* low-density amorphous InGaZnO4 (4.75 g/cm³), O atom (bonded to 3 In and 1 Ga; 3.29 Å from the defect) at an O vacancy (charge +2; the missing O was bonded to 1 In, 1 Ga and 1 Zn; nearest metals Zn at 2.3 Å, In at 3.3 Å, Ga at 3.3 Å and In at 3.6 Å): HSE06 on r²SCAN geometries (remark: such values missed their lab check; a learned potential made the glass) quadrupole coupling C_Q of ¹⁷O -4.26 MHz